rev-vdW-DF2//r2SCAN+rVV10 run on six-coordinated surface site of ScF3(100), ligand transfer F* + HCl → Cl* + HF, which hands Cl to a top Sc atom (originally bonded to 6 F), A = 1.62 nm² per surface cell (remark: not checked against measurements) finished: energy of the deepest well located, relative to the separated reactants = -0.99 eV, ΔE_rxn from the most strongly bound state found to the separated products = 1.21 eV